## Pd3CaSr2Sb4 (P-4m2), neutral antisite Pd on the Sb sublattice (PdSb) (site 2 of 3), supercell of 30 atoms
DFT (LDA) results
density of electronic states g(E) within roughly 0.4 eV on either side of the Fermi level: 0.458 states/eV per atom

## Mg7In2Ga2 (C2/m), (100) surface, 6.8 Å film
DFT-PBEsol results
average nearest-neighbour interatomic distance: 2.808 Å
geometric slab thickness excluding atomic radii: 5.457 Å
shortest interatomic distance: 2.726 Å

## Ta3B2 (P4/mbm), F-for-B substitution (FB), 1-in-12 replacement
DFT-HSE06 results
density of electronic states g(E) within roughly 0.4 eV on either side of the Fermi level: 0.229 states/eV per atom

## MoNbTa2Se8 (P-6m2)
optB88-vdW results
remark: doubtful: it includes the strain energy of another functional's geometry
ΔEf: -0.79 eV/atom

## Pt4RhTa5 (P4/mmm), neutral antisite Pt on the Rh sublattice (PtRh), 40-atom cell, μi = μi(pure element)
DFT-r2SCAN results
formation energy: -0.53 eV

## AlTi2C (R-3m), neutral C vacancy (VC), supercell of 28 atoms
DFT-PBEsol results
density of electronic states g(E) within roughly 0.4 eV on either side of the Fermi level: 0.585 states/eV per atom

## CuNiSrSi(11-20) surface (P-6m2), 4.0 Å thick
DFT-r2SCAN results
remark: doubtful
density of electronic states g(E) within roughly 0.2 eV on either side of the Fermi level: 0.857 states/eV per atom

## Na2KPO3S (Cm), neutral antisite S on the P sublattice (SP), supercell of 32 atoms
AM05 results
computed occupied-unoccupied gap: 0.494 eV

## ThSrBr6, I-for-Br substitution (IBr) (next to 2 Th) in a sheet, 1-in-24 replacement
N12 results
remark: doubtful
EA: 4.20 eV

## SnSrS2(100) surface (Pmn21), 10.4 Å thick
DFT-PBEsol results
surface energy per unit area: 0.66 J/m²

## AlMg3B8 (P6/mmm), neutral antisite Al on the Mg sublattice (AlMg) (site 1 of 2), 48-atom cell, μi = μi(pure element)
PET-MAD-S 1.6 (machine-learned potential) results
formation energy: 0.07 eV

## MoSi7C8 (P3m1), In-for-Si substitution (InSi) (site 4 of 7), 14.3% In substitution
PBEsol+DMFT results
maximum dynamically screened moment of a d shell in the paramagnetic state: 0.160 μ_B
instantaneous d-shell moment (maximum over sites): 1.740 μ_B

## Cr6YGe6(10-11) surface (P6/mmm), 3.9 Å thick
MACE-MPA-0 (machine-learned potential) results
surface energy per unit area: 1.48 J/m²

## Mo2TlO2Cl7 (P-1)
DD-RSH-CAM results
remark: doubtful
computed max. energy gap near EF: 4.049 eV

## AlIn4AsSb4(010) surface (Imm2), 9.0 Å thick
DFT-PBEsol results
surface energy per unit area: 0.48 J/m²

## V2Se (P4/nmm), Te substituting for Se, 1 in 8
r2SCAN+D3(BJ) results
cell length a: 3.139 Å
c: 9.662 Å
avg. dopant–NN distance (5 neighbors): 2.725 Å
ΔV_atom/V_atom: 2.577 %